Computed values

Formula & System & Theory & Near-Fermi-level density of states (DOS, window half-width ≈ 0.4 eV) [states/eV per atom] \\
\hline
ordered TaSe$_{1.25}$S$_{0.75}$ & sheet & GGA-PBEsol & 0.586 \\